* orthorhombic TiVO4 (P2_12_12_1, orthorhombic): PBEsol+DMFT maximum long-time d-shell magnetic moment in the paramagnetic phase 0.963 μ_B, maximum instantaneous local moment of a d shell 1.558 μ_B
* orthorhombic Al2MnWO8 (Cmmm, orthorhombic): HSE06 (remark: doubtful: it includes the strain energy of another functional's geometry) ΔE_f -2.4 eV atom⁻¹
* monoclinic Lu2Si2O7 (C2/m, monoclinic), point defect Se_O (site 3 of 3), 1 in every 28 substituted: PBEsol (remark: doubtful: the cell isn't fully relaxed) substitution energy 5.1 eV
* hexagonal Sr2Ag3In6 (P-62m, hexagonal), (10-10)-oriented surface, thickness t = 21.9 Å: PBEsol work function φ 3.5 eV
* Cr3N2, (0001) thin film, approx. thickness 7 Å, P instead of the outermost N: HSE03 theoretical E_g 0.0 eV
* Ni2AlP (P21/c), (010) surface, 5.4 Å film: PBEsol work function φ 4.9 eV
* La2Cu3MnGe4 (C222), Sb substituting for Ge (site 1 of 3), 1 in 12: r2SCAN substitution energy 0.2 eV
* monoclinic Hf2Nb2C3 (C2/m, monoclinic): r2SCAN lattice parameter a 10.82 Å, lattice constant b 3.238 Å, c-axis length 5.512 Å, density 10.23 g/cc, mean distance to the closest neighbouring atom 2.200 Å, conventional unit-cell parameter β 103.2 °
* tetragonal MoWFe6Si4 (I4/mmm, tetragonal): PBEsol reflectivity R(λ = 589 nm) 56.39 %, 193 nm refractive index 2.354
* orthorhombic MgCo6Zn6 (Immm, orthorhombic), point defect v_Co^× (site 1 of 2), simulation box of 26 atoms: r2SCAN mean radial shift ⟨Δr⟩ of the defect's first neighbours (negative if inward) -0.034 Å, maximum host-atom displacement 0.213 Å
* rhombohedral LaScBi2O6 (R3, rhombohedral), point defect N_O (site 2 of 2), 1 in every 24 substituted: r2SCAN (remark: doubtful: the cell isn't fully relaxed) total spin moment m_s of the cell 1 μ_B, maximum spin magnetic moment on a single atom 0.592 μ_B
* hexagonal Ti6CuTe2 (P-62m, hexagonal): PBEsol mean atomic volume 17 Å³/atom
* perovskite YGaO3: HSE06 ΔE_f -2.9 eV atom⁻¹
* Zr2PtPdGa2 (P-6m2), (11-20) surface, 8.9 Å film: r²SCAN+SOC work function φ 4.6 eV
* monoclinic AgNCO (P2_1/m, monoclinic): HSE06+D3 compression modulus 13 GPa
* cubic TiNbV4 (F-43m, cubic), point defect W_Nb, 1 in every 4 substituted: BLYP (remark: doubtful: it includes the strain energy of another functional's geometry) substitution energy -0.2 eV